First-principles data

When tetragonal GaRu3Ti2 (P4/mmm, no. 123) is calculated with DFT (LDA), the volume is 13.6 Å³/atom. We ran PBE0 on orthorhombic ordered Sc0.5Ga0.5N (Amm2, no. 38) and found that its volume is 10.4 Å³/atom. When rhombohedral PbSn4Si3 (R3m, no. 160) is calculated with optB88-vdW, the volume is 30.9 Å³/atom. When cubic Zn2AgPd (Fm-3m, no. 225) is calculated with N12, the volume is 14.7 Å³/atom. When NbMoRh2Al4 (P-4m2) is calculated with PET-OMat-S (machine-learned potential), the volume is 15.2 Å³/atom. When hexagonal AlTi4MgC2 (P-6m2, no. 187) is calculated with r2SCAN+SOC, the volume is 14.6 Å³/atom. We ran DFT (r2SCAN) on CuAuAgIn (P42/mmc) and found that its volume is 16.9 Å³/atom. We ran r2SCAN+rVV10 on trigonal Zn6S2Se3Te (P3m1, no. 156) and found that its volume is 22.3 Å³/atom. We ran DFT (r2SCAN) on rhombohedral Al5N2As3 (R3m, no. 160) and found that its volume is 17.4 Å³/atom. When trigonal NiPtSi (P3m1, no. 156) (uniaxial strain ε = +3.6% along [1-100]) is calculated with r2SCAN+SOC, the volume is 13.5 Å³/atom. When Ga3Al2N2P3 (I-4m2) is calculated with DFT-PBEsol, the volume is 16.0 Å³/atom. We ran DFT (r2SCAN) on In2Al3P5 (Imm2) and found that its volume is 22.4 Å³/atom.